{"formula": "In2CdGeN4", "sg": "Pmn2_1", "xc": "DD-RSH-CAM with spin-orbit coupling", "theoretical band gap [eV]": 1.47}
{"formula": "Heusler Co2MnSi", "sg": "Fm-3m", "xc": "r²SCAN", "surface energy of the most stable facet and termination [J m⁻²]": 2.26, "work function of the most stable termination of the lowest-energy surface [eV]": 4.73, "proportion of silicon on the lowest-energy crystal face as viewed from above [%]": 49}
{"formula": "Zr4CdN3 (10-10) surface", "sg": "P6_3/mmc", "xc": "r²SCAN", "E_vac − E_F [eV]": 3.12}
{"formula": "Li2AlF5", "sg": "Cmcm", "xc": "HSE", "theoretical smallest direct band-gap energy E_g,dir [eV]": 10.03}
{"formula": "Zr4Te9", "sg": "R-3m", "xc": "r2SCAN+rVV10", "ΔH_f [eV atom⁻¹]": -0.90}
{"formula": "Ti7WN8", "sg": "Fm-3m", "xc": "r²SCAN", "ΔH_f [eV atom⁻¹]": -1.71}
{"formula": "defect chalcopyrite CdAl2S4", "sg": "I-4", "case": "Cl on S's site", "xc": "the study of a defect in HSE06 (on r2SCAN+rVV10's structures)", "Cl donor level below the conduction band minimum (HSE06) [eV]": 0.68, "HSE06 defect acceptor level above the VBM [eV]": 3.34, "deepest defect energy level above the VBM or below the CBM, whichever is closer (DFT-HSE06) [eV]": 0.68}
{"formula": "Hf3CsB9", "sg": "P-3m1", "xc": "r²SCAN", "ΔH_f [eV atom⁻¹]": -0.54}
{"formula": "AlSrSi5O2N7", "sg": "P1", "xc": "r²SCAN", "shear modulus [GPa]": 75, "elastic modulus [GPa]": 193}
{"formula": "In11TlSi12Se36", "sg": "P321", "xc": "HSE06+D3", "theoretical band gap with SOC [eV]": 1.31, "crystal density [g/cm^3]": 5.44, "formation energy ΔE_cp relative to the most competing phases [meV per atom]": 20}
{"formula": "Ta4AsS", "sg": "P4mm", "xc": "r²SCAN", "crystal density [g/cm^3]": 13.12, "formation energy ΔE_cp relative to the most competing phases [meV per atom]": 65, "cohesive energy of the solid [eV atom⁻¹]": 6.83, "density of states at the Fermi level [per eV per atom]": 0.40}
{"formula": "InZnMg3SbTe4", "sg": "Cm", "xc": "HSE", "magnetic moment per atom [μB per atom]": 0.00}
{"formula": "Ba2CaCu2Si2", "sg": "R-3m", "xc": "r2SCAN+rVV10", "remark": "the magnetic order is undecided", "max. atomic moment [μB]": 0.02, "magnetic polarization J [T]": 0.02, "absolute value of the spin polarization at E_F [%]": 16}
{"formula": "MnMg2N2", "sg": "Immm", "case": "neutral Mg vacancy", "xc": "r2SCAN+rVV10", "net magnetic moment of the vacancy supercell relative to the pristine supercell [μB]": 0.10}
{"formula": "SrSi4O9", "sg": "Pbcm", "xc": "HSE", "theoretical band gap [eV]": 6.50}
{"formula": "Ca2Ag5Bi5Ge5(OH)Se16F", "sg": "P21/m", "xc": "r2SCAN+rVV10", "ΔH_f [eV atom⁻¹]": -0.64}
{"formula": "SnCdP2", "sg": "R3m", "observed": "SnCdP2 (I-42d): formation enthalpy -89.8 kJ/mol", "xc": "r2SCAN+rVV10", "ΔH_f [eV atom⁻¹]": -0.08}
{"formula": "Ba2Mg2As2S", "sg": "R-3m", "xc": "r2SCAN+rVV10", "ΔH_f [eV atom⁻¹]": -1.52}
{"formula": "Ca2GeSe4 (100) surface", "sg": "Pnma", "case": "against: water", "xc": "r2SCAN+rVV10", "remark": "about 0.6 eV less on a face of like energy", "ionization energy (IE) calculated with a semilocal XC functional [eV]": 6.65, "χ (semilocal DFT) [eV]": 4.48}
{"formula": "Al4Be2Rh8CsTe2", "sg": "P4/mmm", "xc": "r²SCAN", "shear modulus [GPa]": 57, "elastic modulus [GPa]": 139}
{"formula": "B6AsN4", "sg": "P3", "xc": "r²SCAN", "atomic volume [Å3/atom]": 11.1}
{"formula": "Ba3In2Sn2Cl2", "sg": "P63/mmc", "xc": "r2SCAN+rVV10", "atomic volume [Å3/atom]": 33.5}
{"formula": "Al12Ru7Ni6Te", "sg": "P-4m2", "xc": "r²SCAN", "crystal density [g/cm^3]": 7.09, "formation energy ΔE_cp relative to the most competing phases [meV per atom]": 75, "cohesive energy of the solid [eV atom⁻¹]": 5.18, "density of states at the Fermi level [per eV per atom]": 0.38}
{"formula": "InAcN2", "sg": "Pna2_1", "xc": "HSE", "atomic volume [Å3/atom]": 19.4}